DFT results

(3 3 10) symmetric tilt grain boundary with tilt axis [1-10] in C11b WSi2; DFT (r2SCAN) (remark: not checked against measurements); work of separation 3.50 J/m2
monoclinic hafnia, interstitial Cr; hybrid DFT (HSE06) (remark: a lower state may be missing; this method missed its lab check on levels); luminescence band width at room temperature for capture of an electron by the defect with charge +3 0.77 eV
COOH* ⟶ CO2* + H* at the Si-terminated (011) facet of PtSi (lattice constants b < a < c); r²SCAN+rVV10//rev-vdW-DF2 (remark: the same calculation in rev-vdW-DF2 missed its lab check); E_a from the adsorbed reactant 0.69 eV
(-111) surface of hydroxylated monoclinic ZrO2, 4.5 bridging OH groups per nm², following adsorption of 6.0 HF per nm², surface unit cell of 1.33 nm²; RPBE//r²SCAN+rVV10 (remark: a rebuilt layer, which a real surface needn't reach); shift of the vacuum level from the unmodified surface, relative to the potential deep in the slab 0.25 eV
α-cristobalite SiO2(101) slab terminated by 4.9 single Si–OH groups per nm² of surface, etch step (*CH2)SiF2(CH3) + HF(g) + NH3(g) → *CH3 + NH3(g) + SiF3(CH3)(g) (HF breaking the last Si-C back bond, with NH3 as the proton's relay), 1.63 nm² supercell; HSE06-D3(BJ)//r²SCAN+rVV10 (remark: r2SCAN+rVV10 missed its lab check on barriers; a higher saddle may lie on the way; the saddle covers only a later part of the step; the saddle covers only part of the step); energy barrier for the back reaction from the adsorbed product complex 2.18 eV
indium zinc oxide (amorphous, 1 In per 3 Zn), O atom (bonded to 3 In and 1 Zn; 3.97 Å from the defect) at an O vacancy holding one H (charge -1; as H on metal; the missing O was bonded to 2 In and 2 Zn; nearest metals Zn at 1.8 Å, In at 2.0 Å, In at 2.3 Å, Zn at 2.4 Å and Zn at 3.3 Å); LAK on r²SCAN geometries (remark: such values missed their lab check; a learned potential made the glass; it may ionize in a larger cell; metals trap two of the electrons, and in HSE06 such forms are almost never as stable as charge +1); ¹⁷O quadrupolar coupling constant C_Q 1.74 MHz
Pb segregated at the Σ5 (310)[001] symmetric tilt grain boundary in fcc Cu, one segregated atom for every 0.81 nm² of boundary; RPBE (remark: the same calculation in r2SCAN missed its lab check); impurity segregation energy from substitutional solution in bulk copper, energetically most favourable site (negative if bound) -1.22 eV
adsorbed IrF3 on Ir(211); detailed balance with unit sticking on r²SCAN+rVV10//rev-vdW-DF2 (remark: the same calculation in rev-vdW-DF2 missed its lab check on binding energies; some starts fell apart, so it may be short-lived); lg(k_des/s⁻¹) at T = 200 °C -33.1; lg(k_des/s⁻¹) at T = 300 °C -24.2; lg(k_des/s⁻¹) at T = 400 °C -18.0
4H-silicon carbide (#186), pair made of C-site O and C-site S, 4H, q = +2, C1 defect symmetry; HSE06 at r²SCAN's lattice; average distance between the defect O atom and 2 neighboring Si atoms 1.758 Å
tetragonal (P42/nmc) ZrO2 doped with 12.5 cation% Si clustered on neighboring cation sites, σ = 0, Zr28Si4O64 supercell; hybrid DFT (HSE06) (remark: not checked against measurements; the tetragonal cell is distorted, and is tetragonal only on average); ε_∞ (mean) 4.53
the reactant complex of the gas-phase abstraction Ir(EtCp)(cod) + OH → Ir(cyclo[C(CHCH3)CHCHCHCH])(cod) + H2O, doublet; cod: 1,5-cyclooctadiene; ωB97M-V//ωB97X-D3(BJ) (remark: not checked against measurements); H − H(separated reactants) at 298 K -89.8 kJ/mol
Cd3In (#221), (110) surface orientation, [001] transport direction, no grain boundaries, purely diffuse surface scattering; PBEsol + a Boltzmann size-effect model (remark: not checked against measurements; its bulk resistivity comes from a calculation that missed its lab check; the lattice has imaginary phonons at 295 K in one or more functionals); ρ_film (5 nm, 295 K) 16.0 micro-ohm cm; ρ_film (10 nm, 295 K) 12.0 micro-ohm cm; ρ_film (20 nm, 295 K) 9.87 micro-ohm cm
bilayer of a-HfO2 on top of a-In3GaZn2O8, model's only O atom bonded to two Zn, one Hf and one In in the amorphous In3GaZn2O8 in a stack; PBEsol on HSE06 geometries (remark: atoms' shifts narrowly missed their lab check; one small model of the interface); initial-state O 1s BE shift vs. the mean BE inside a-In3GaZn2O8 -0.42 eV
aniline adsorbed on a free monolayer of MoS2, intact molecule, surface coverage 0.72 nm^-2; ωB97M-V//r²SCAN+rVV10 (remark: not checked against measurements); adsorbate binding energy E_b (more negative = stronger binding) -0.75 eV
reaction Ru(acac)3* → Ru(acac)2* + acac* on Ru(0001) precovered with 0.6 acac per nm², 1.59 nm² cell, acac: acetylacetonate; harmonic transition-state theory on r²SCAN+rVV10//rev-vdW-DF2 (remark: the same calculation in rev-vdW-DF2 missed its lab check on clean surfaces' barriers; the barrier may be too high, as the path starts above the reactants' lowest state; any barrier to entering the layer is left out; DFT didn't follow the whole path; may be too fast, as any rise to the separated fragments isn't counted); log10 of the probability of reaction per impinging gas molecule at 300 °C, provided the layer does not block it 0.0
aluminum (#225), Cu_Al–F_Al pair (with F off-center), 108-atom host supercell; PBEsol on rescaled r²SCAN geometries (remark: not checked against measurements; takes r2SCAN's k-mesh correction, which is too large for this functional; may include binding to the vacancy beside F; may not be converged with the k-mesh; only an order of magnitude, with no vibrational entropy); equilibrium log₁₀[c_pair/(c_1 c_2)] in dilute solution at 100 °C (c_1 and c_2 for unpaired atoms, all concentrations per host atom) 2.3; equilibrium log₁₀[c_pair/(c_1 c_2)] in dilute solution at 400 °C (c_1 and c_2 for unpaired atoms, all concentrations per host atom) 1.9